silver cobalt oxide [P6₃/mmc]; r2SCAN+U; shear modulus 59.8 GPa; E 162 GPa; Poisson's ratio σ 0.36; crystal density 7.57 g cm⁻³; bulk modulus −V(∂P/∂V) 185 GPa; universal anisotropy index A^U 6.2
Sn₄PtPdBa₂ [Amm2]; DFT-r2SCAN; calculated bandgap 0.00 eV
PdPtSn2 [P21/m]; DFT-r2SCAN; average Bader volume per Pd atom 19.2 Å3; average Bader volume per Pt atom 21.8 Å3; average Bader volume per Sn atom 18.3 Å3
Hg₃PbF₈ [Pm-3m]; DFT-r2SCAN; F 2p orbital occupancy per atom 5.7; barycentre of the filled part of the F 2p band referenced to the valence band edge Ev -3.15 eV